Computed values

According to PBEsol ΔSCF on r2SCAN+rVV10 geometries, a surface Ru atom (bonded to H, 6 Al and 4 Ru, and to Si of the adsorbate; 0.1 Å above the adsorbate-free surface's top heavy atom; one of 2 alike) beside reacted SiH3(NEt2) (split into C4H11NSi (on Al and Ru) and 2 × H (on Ru)) on bare RuAl(110) (coverage 1.00 per nm²) (remark: its lab check passed, but had no case like this; its calibration, in a metal, may not carry over; other products may be lower) has a Ru 3d5/2 core-level binding energy relative to EF (calibrated against one experimental peak) of 278.93 eV.
According to r2SCAN ΔSCF on r2SCAN+rVV10 geometries, a surface Ru atom (bonded to H and 9 Ru, and to C of the adsorbate; level with the adsorbate-free surface's top heavy atom) beside the adsorbed product of the step AlMe3 → AlMe2* + Me* on bare Ru(0001) (coverage 0.99 per nm²) (remark: its lab check passed, but had no case like this; the product may have lower forms) has a Ru 3d5/2 core-level binding energy relative to EF (calibrated against one experimental peak) of 279.81 eV, a Ru 3d5/2 binding energy shift relative to the substrate peak of -0.19 eV, an initial-state contribution to the substrate-referenced ruthenium 3d5/2 binding-energy shift of -0.16 eV and a ΔBE_final(Ru 3d5/2) vs. substrate peak of -0.03 eV.
At the RPBE ΔSCF on r2SCAN+rVV10 geometries level, a Ru atom (bonded to 6 C, and to 3 W of the surface) of intact adsorbed RuCp2 on W(110) (clean surface) (adsorption density 0.88 nm⁻²) (remark: its lab check passed, but had no case like this; partly dissociated, with a bond stretched by over 18%; its calibration, in a metal, may not carry over; less sure for a transition metal in a compound) shows a Ru 3d5/2 core-level binding energy relative to EF (calibrated against one experimental peak) of 279.99 eV.